Computed values

SiO₂/4H-SiC (polar faces), Si atom (bonded to 3 C at 1.87 to 1.90 Å and 1 S at 2.27 Å; bonded to the added S; 0.8 Å into the 4H-SiC from the interface at the Si face (0001) of 4H-SiC) at a Si dangling bond (backed by three C) with added SH (charge 0; 0.8 Å into the amorphous SiO2 from the interface at the Si face (0001) of 4H-SiC) in a stack | PBEsol ΔSCF on HSE06 geometries (remark: atoms' shifts narrowly missed their lab check; one small model of the interface; the frozen core made Si's shifts 12% too large in test molecules) | Si 2p binding energy minus its average over interior sites of the 4H-SiC without the defect 0.65 eV | Si 2p binding energy shift due to initial-state effects, relative to the line averaged over the 4H-SiC interior before the defect is introduced 0.61 eV | screening contribution to the Si 2p binding-energy shift, referenced to the average peak position inside the 4H-SiC without the defect 0.04 eV
GeO₂ film on the Ge(001) substrate, O atom (bonded to 2 Ge at 1.76 to 1.77 Å with an angle of 154°; 1.8 Å from the defect's centre; 0.5 Å into the Ge from the interface) at a Ge dangling bond (backed by two Ge and one O) (charge 0; spin moment 1 μB; 0.8 Å into the Ge from the interface) in a stack | HSE06 ΔSCF (remark: atoms' shifts narrowly missed their lab check; one small model of the interface; the mean of any spin-split line) | ΔBE (O 1s, same atom, with defect minus without) -0.07 eV
interstitially incorporated In in amorphous TaC, relaxed from the largest voids, mean over sites | DFT (r2SCAN) (remark: a learned potential made the glass) | QB(In), relaxed site 0.39 e | V_Bader(In) at the energy minimum 17.4 Å³ | local moment on the In atom at its resting site 0 μB | separation of the indium atom from its closest neighbor in the relaxed state 2.29 Å
zinc-blende SiGe, Hᵢ-V(Ge) associate, an ordered alloy, net spin 1 μB at charge 0 and 0 μB at charge -1 | HISS + one-dimensional multiphonon theory with HSE06 coupling (remark: the same atoms are lower as another defect; the spin is unsure; such values missed their lab check badly, and real capture can be far faster) | electron trapping cross-section at room temperature, direct multiphonon mechanism, trap charge 0 before capture 2.4e-19 cm²
amorphous phase of In-Ga-Zn-O with 2:1:2 cation stoichiometry, In atom (bonded to 5 O; to 6 O without the defect; 2.61 Å from the defect) at an O vacancy (charge +2; the missing O was bonded to 2 In, 1 Ga and 1 Zn; nearest metals Ga at 1.6 Å, Zn at 2.1 Å, In at 2.6 Å, In at 2.8 Å and Zn at 3.4 Å) | HSE06 on r²SCAN geometries (remark: such values missed their lab check, which had only other elements; a learned potential made the glass) | ¹¹⁵In quadrupolar coupling constant C_Q -233 MHz
TaN (tantalum nitride) (P-62m, #189), Cᵢ migration, at rest C takes a site of N and pushes that atom out | DFT (r2SCAN) (remark: not checked against measurements; the lowest interstitial has a host atom off its site, which may take a high barrier to reach; in the undisturbed crystal it would dissolve less, bind to vacancies much more strongly and perhaps move faster; a lower path may have been missed; reaching this path from the most stable site may cost more) | migration barrier for 3D diffusion without ZPE correction 5.03 eV | ZPE-corrected migration barrier for 3D diffusion 5.01 eV
GaN (gallium nitride), Sc(Ga)-Mn(Ga) associate, charge +1, spin 3/2, about Cs symmetry, nucleus: Ga with 4 N at 1.93 to 1.97 Å, 3.19 Å from the atom with the most spin, mean of 2 alike | hybrid DFT (HSE06) (remark: the isotropic part lacks core polarization) | ⁶⁹Ga principal hyperfine coupling constant (smallest in magnitude) 25.7 MHz | gallium-69 hyperfine parameter along the principal axis of second-strongest coupling 26.3 MHz | largest-magnitude principal value of the ⁶⁹Ga hyperfine tensor 31.9 MHz
β-gallium oxide (C2/m, #12), Gaᵢ-S(O) associate, charge +3, on the Ga site with 4 O at 1.84 to 1.87 Å and the O site with 3 Ga at 1.84 to 1.94 Å | DFT (r2SCAN) (remark: such values missed their lab check, which had only other elements) | ΔEB(Ga 2p) w.r.t. perfect bulk (initial-state approx., 1 atom, 0.4 Å from defect center) 1.27 eV | ΔEB(Ga 2p) w.r.t. perfect bulk (initial-state approx., 1 atom, 2.6 Å from defect center) 1.38 eV | ΔEB(Ga 2p) w.r.t. perfect bulk (initial-state approx., 1 atom, 2.9 Å from defect center) 1.88 eV | ΔEB(Ga 2p) w.r.t. perfect bulk (initial-state approx., 1 atom, 4.3 Å from defect center) 1.20 eV | ΔEB(Ga 2p) w.r.t. perfect bulk (initial-state approx., 1 atom, 4.5 Å from defect center) 1.95 eV | ΔEB(Ga 2p) w.r.t. perfect bulk (initial-state approx., 1 atom, 5.0 Å from defect center) 0.90 eV